| Crystal | Space group | System | Functional | Remark | Result |
|---|---|---|---|---|---|
| cubic Sr₂FeNiO₆ | Fm3̄m, #225 | - | HSE06 hybrid DFT | doubtful | spin polarization P close to the Fermi level 68.47 % |
| tetragonal MoNi₁₄Ge | P4/mmm, #123 | platinum dopant on a nickel site (site 4 of 5), substitution level 1/28 | r2SCAN meta-GGA | doubtful: the average over energy may be far from the value at the Fermi level itself, and can even change the other way | spin polarization P close to the Fermi level -52.61 % |
| FeCr2Se4 | C2/m | (110) surface, 6.8 Å film | DFT (PBEsol) | - | spin polarization P close to the Fermi level 16.26 %; max. atomic spin moment m_s 2.869 μ_B |
| cubic Cs₂KVCl₆ | Fm3̄m, #225 | - | OFR2 | - | spin polarization P close to the Fermi level 100 %; max. atomic spin moment m_s 1.844 μ_B |
| Heusler FeCo₂Ge | - | magnesium dopant on a cobalt site, substitution level 1/16 | DFT (PBEsol) | doubtful | spin polarization P close to the Fermi level -63.87 % |
| hexagonal HoCuPb | P6₃mc, #186 | - | DFT (PBEsol) | - | spin polarization P close to the Fermi level -77.89 %; max. atomic spin moment m_s 3.568 μ_B |
| monoclinic NbCo₂Te₃ | P2₁/m, #11 | atomically thin sheet, 1-layer-thick film | r²SCAN+rVV10 | doubtful: differences from other cells or methods may come from unequal k-meshes, smearings or other settings | spin polarization P close to the Fermi level -43.11 % |
| SrLa3Zn2 | P4/mmm | Cu substituting for Zn, 1 in 8 | HSE06 hybrid DFT | - | spin polarization P close to the Fermi level 5.34 %; max. atomic spin moment m_s 0.258 μ_B |
| Mg7TiH16 | Fm-3m | neutral Mg vacancy (site 1 of 2), 24-atom cell | rMS-RPBEl | doubtful | spin polarization P close to the Fermi level 53.65 % |
| MgMnRhPt | - | thin (110)-oriented layer, thickness of about 9 Å, with substitution of the outermost Mg by Li | HISS | - | spin polarization P close to the Fermi level -15.52 %; max. atomic spin moment m_s 4.486 μ_B |
| cubic MnIrCoAl | F4̄3m, #216 | (110)-oriented surface, film 4.1 angstroms in thickness | r2SCAN meta-GGA | doubtful | spin polarization P close to the Fermi level -35.08 % |
| tetragonal MnCoZn₂ | P4mm, #99 | - | DFT (PBEsol) | - | spin polarization P close to the Fermi level -12.61 % |
| cubic Sr₂TiRuO₆ | Fm3̄m, #225 | - | r2SCAN meta-GGA | - | spin polarization P close to the Fermi level -96.92 %; G_Hill 103.8 GPa; E_Hill 263.9 GPa; C11 352.7 GPa; C12 112.8 GPa; C44 94.14 GPa |
| D03 Fe₃Ga | - | tin dopant on an iron site (next to 4 Fe and 4 Ga), substitution level 1/24 | r²SCAN+rVV10 | - | spin polarization P close to the Fermi level -50.24 %; total spin moment m_s of the cell 58.22 μ_B; max. atomic spin moment m_s 2.714 μ_B |
| inverse Heusler Fe₂NiGa | - | (110)-oriented surface, film 6.0 angstroms in thickness | DFT (PBEsol) | doubtful | spin polarization P close to the Fermi level -46.51 % |
| spinel Mg₂VO₄ | - | silver dopant on a vanadium site, substitution level 1/4 | DFT (PBEsol) | doubtful | spin polarization P close to the Fermi level 34.76 %; total spin moment m_s of the cell 0.424 μ_B |
| orthorhombic VTe₅ | Cmcm, #63 | - | r²SCAN+D3(BJ) | doubtful | spin polarization P close to the Fermi level 47.09 % |
| Fe2AlSi | P4/mmm | (110) surface, 3.9 Å film | r2SCAN meta-GGA | doubtful | spin polarization P close to the Fermi level -53.06 % |
| tetragonal CoPt₃ | I4/mmm, #139 | (100)-oriented surface, film 5.7 angstroms in thickness | r²SCAN+rVV10 | doubtful | spin polarization P close to the Fermi level -32.94 % |
| cubic PuGe₃ | Pm3̄m, #221 | (111)-oriented surface, film 9.7 angstroms in thickness | PBEsol+D3(BJ) | not the ground state | spin polarization P close to the Fermi level 68.48 %; max. atomic spin moment m_s 4.785 μ_B |
| Hf3CrAl2C2 | P3m1 | Si substituting for C (next to 3 Cr and 3 Hf), 1 in 8 | r2SCAN meta-GGA | - | spin polarization P close to the Fermi level 9.96 % |
| orthorhombic CoIn₂ | Fddd, #70 | (100)-oriented surface, film 3.9 angstroms in thickness | r2SCAN meta-GGA | doubtful | spin polarization P close to the Fermi level 16.78 % |
| U2PN2 | P-3m1 | (10-11) surface, 11.6 Å film | DFT-LDA | - | spin polarization P close to the Fermi level 41.93 %; max. atomic spin moment m_s 1.029 μ_B |
| cubic EuPt₂ | Fd3̄m, #227 | iridium dopant on a platinum site, substitution level 1/16 | r2SCAN meta-GGA | - | spin polarization P close to the Fermi level 78.89 %; total spin moment m_s of the cell 56.04 μ_B; max. atomic spin moment m_s 6.900 μ_B |
| tetragonal ZrCoPt₂ | I4/mmm, #139 | (100)-oriented surface, film 3.9 angstroms in thickness | AM05 | doubtful | spin polarization P close to the Fermi level -41.42 % |
| rhombohedral PtNi₂Cu₃ | R3̄m, #166 | (0001)-oriented surface, film 6.3 angstroms in thickness | DFT (PBEsol) | doubtful | spin polarization P close to the Fermi level -54.71 % |
| tetragonal ErRu₂Si₂ | I4/mmm, #139 | (100)-oriented surface, film 8.3 angstroms in thickness | DFT (PBEsol) | - | spin polarization P close to the Fermi level -67.87 %; max. atomic spin moment m_s 2.592 μ_B |
| tetragonal Hf₃TaFe₄ | P4/mmm, #123 | neutral hafnium monovacancy (site 2 of 2), calculated in a cell of 32 atoms | DFT (PBEsol) | doubtful: the cells may be in different spin or electronic states, so their differences needn't come from the stated change | spin polarization P close to the Fermi level 4.73 %; total spin moment m_s of the cell 0.321 μ_B |
| tetragonal Heusler FeRh₂Sn | - | (100)-oriented surface, film 8.2 angstroms in thickness | DFT (PBEsol) | doubtful | spin polarization P close to the Fermi level -35.98 % |
| tetragonal SrCo₂Ga₂ | I4/mmm, #139 | (100)-oriented surface, film 6.2 angstroms in thickness | DFT-LDA | doubtful | spin polarization P close to the Fermi level -53.09 % |
| tetragonal Co₄PdAl₅ | P4/mmm, #123 | (101)-oriented surface, film 11.0 angstroms in thickness | r2SCAN meta-GGA | doubtful | spin polarization P close to the Fermi level 25.88 % |
| D022 vanadium trialuminide | - | manganese dopant on an aluminum site (site 1 of 2), dopant: Mn, 16.7% | HSE06 hybrid DFT | - | spin polarization P close to the Fermi level -74.91 %; total spin moment m_s of the cell 6.081 μ_B; max. atomic spin moment m_s 4.059 μ_B |